First-principles data

We ran HSEsol on ordered InP<sub>0.5</sub>As<sub>0.5</sub> (P3m1) ((0001) in-plane biaxial strain of +2.4%, no out-of-plane cell relaxation) and found that its calculated smallest direct gap is 0.494 eV.
When Si2Ge3C (Imm2) is calculated with GFN1-xTB (tight binding), the volume is 19.5 Å³/atom.
We ran DFT-PBEsol on 6H-SiC (P63mc) (-1% biaxial strain in the (10-10) plane) and found that its energy relative to the unstrained cell is 3.593 meV/atom and its mean in-plane stress, positive in tension is -5.654 GPa.
We ran DFT (r2SCAN) on AlMn<sub>3</sub>Cr<sub>2</sub> (P4/mmm) (under an applied pressure of 20 GPa) and found that its change in volume is -6.644 %.
When ordered YCoSi<sub>0.25</sub>Ge<sub>0.75</sub> (I4mm) is calculated with DFT (LDA) (remark: doubtful: it includes the strain energy of another functional's geometry), the energy of mixing from YCoSi and YCoGe in the P4/nmm structure is 1.177 meV/atom.
When triiron silicide (Fm-3m) (-2.4% axial strain in the [001] direction) is calculated with DFT-PBEsol (remark: without LO-TO splitting), the highest zone-center phonon is 356 cm-1.
We ran HLE16 on ordered BeCd<sub>0.25</sub>Zn<sub>0.75</sub>Te<sub>2</sub> (P3m1) and found that its hole mass (harmonic mean over directions) is 0.586 m_e.
We ran DFT-PBEsol on PdV<sub>2</sub> (Fmmm) and found that its volume is 13.5 Å³/atom.
When MnCoAl (P4/nmm) is calculated with DFT (LDA), the density of states within about 0.2 eV of the Fermi level is 0.963 states/eV per atom, the spin polarisation near the Fermi level is -35.11 % and the largest spin moment on one atom is 1.223 μB.
When KSbSe<sub>2</sub> (R-3m) is calculated with DFT-PBEsol, the lowest optical phonon at the zone centre (negative if imaginary) is 69.39 cm⁻¹, the mean lattice thermal conductivity at 300 K is 1.531 W/(m K), the lattice thermal conductivity across the c axis at 300 K is 1.709 W/(m K), the lattice thermal conductivity along the c axis at 300 K is 1.175 W/(m K) and the mean lattice thermal conductivity at 300 K with a single isotope of each element is 1.537 W/(m K).
We ran HISS on ordered ZnS<sub>0.25</sub>Se<sub>0.5</sub>Te<sub>0.25</sub> (Pmm2) and found that its electron effective mass is 0.16 m_e.
We ran LDA+U on NaBTiO4 (I-4) and found that its calculated smallest direct gap is 4.584 eV.
When Sn<sub>2</sub>ZrS<sub>3</sub>Se<sub>3</sub> (R3) is calculated with DFT (r2SCAN) (remark: doubtful: it includes the strain energy of another functional's geometry), the formation energy is -0.80 eV/atom.
We ran SevenNet-0 (machine-learned potential) on NiTiSi (C2/m) and found that its shear modulus (Hill average) is 33.40 GPa, its Young's modulus (Hill average) is 93.84 GPa, its Poisson's ratio (Hill average) is 0.405, its longitudinal speed of sound in a polycrystal is 6.116 km/s, its transverse speed of sound in a polycrystal is 2.448 km/s and its elastic Debye temperature is 347.8 K.
We ran DFT-PBEsol on strontium carbonate (R3m) (+1.5% axial strain in the [0001] direction) and found that its lowest optical phonon at the zone centre (negative if imaginary) is 109.1 cm⁻¹.
When VAu5 (P4/mmm) is calculated with DFT (LDA) (remark: not the ground state; doubtful), the calculated band gap is 0.00 eV.
We ran RS-DDH+SOC on WTiNaKN<sub>4</sub> (I-4) and found that its calculated band gap is 3.52 eV.
When zinc selenide is calculated with GW (G₀W₀@HSE06), the calculated smallest direct gap is 2.920 eV. As measured, it has a band gap of 2.58 eV (sphalerite, at Γ).
When AlRuZr<sub>4</sub>N<sub>2</sub> (P-6m2) is calculated with DFT-PBEsol, the resistivity at 300 K is 53.2 μΩ cm.
When ordered Mg<sub>0.5</sub>Zn<sub>0.5</sub>Rh (Fm-3m) (fixed MgRh<sub>2</sub>Si cell) is calculated with DFT-PBEsol, the density of states within about 0.2 eV of the Fermi level is 0.720 states/eV per atom, the mean Fermi velocity is 5.060 10⁵ m/s, the Drude plasma energy (mean over directions) is 6.981 eV and the resistivity times mean free path, ρλ (mean over directions) is 7.226 10⁻¹⁶ Ω m².
When Ti2MoCu (P4/mmm) (on the lattice of Ti2MoAl) is calculated with MS1, the calculated band gap is 0.00 eV.
We ran HSE06+D3(BJ) on Nb<sub>3</sub>TeSe<sub>8</sub> (C2/m) and found that its density of states within about 0.4 eV of the Fermi level is 0.341 states/eV per atom.
We ran BEEF-vdW on MoSeTe (P-3m1) and found that its density of states within about 0.2 eV of the Fermi level is 0.471 states/eV per atom.
When PtS (P42/mmc) is calculated with DFT (r2SCAN), the lowest optical phonon at the zone centre (negative if imaginary) is 108.1 cm⁻¹.